DFT results

We ran r2SCAN+rVV10 on Pmmn Ag3Sn(001) on P21/c La2SiO5(10-1) and found that its shortest interfacial contact distance is 2.16 Å and its interface dipole is 0.811 eV.